Computed values

[r2SCAN+rVV10 on rescaled rev-vdW-DF2 geometries] outward diffusion of C at the Mo(100) surface, 1.3 C atoms/nm², from its most stable site 2.15 to 4.3 Å deep to that up to 2.15 Å deep (remark: the same calculation in rev-vdW-DF2 missed its lab check): overall ΔE‡ (no ZPE correction) = 1.55 eV
[r2SCAN+rVV10] α-cristobalite SiO2(101) slab with 4.9 single Si–OH groups per square nanometer of surface, reaction O-H* + Pd(acac)2 → O-Pd(acac)* + Hacac (first ligand exchange), calculated in a cell of 1.63 square nanometers (remark: this method missed its lab check on barriers; the path ends above the lowest product, and the step's own rise may be far lower): effective activation barrier E_eff (maximum height of any state above any preceding state, desorption included) = 2.65 eV